Calculated properties

## perovskite (SrTiO3)_8 containing 1 Sr-site Nd and 1 Ti-site Al, single stress-free SQS cell, P1
r2SCAN+rVV10 results
remark: not checked against measurements
average Sr bond length: 2.717 Å
shortest nearest-neighbour bond length at Sr sites: 2.536 Å
effective coordination number (ECN) of strontium: 11.2
max. Sr displacement from ideal site: 0.07 Å
average Nd bond length: 2.619 Å
shortest nearest-neighbour bond length at Nd sites: 2.512 Å